formula & space group & functional & remark & energy of mixing ΔE$_{mix}$ (reference states: SrRu$_2$Ge$_2$ and SrNi$_2$Ge$_2$, both in space group I4/mmm) [meV atom⁻¹] \\
\hline
Sr$_2$NiRu$_3$Ge$_4$ & C222, no. 21 & HSEsol & doubtful: the cell and its end members may not have kept one structure & -7.642 \\